With PBE, we obtain for Ba1 O9 Sr2 Ti3 (space group No. 164) a calculated direct band gap of 2.101 eV.

With LDA, we obtain for Ge1 O4 Si1 (space group No. 5) (at 9 GPa) a volume per atom of 12 Å³ per atom.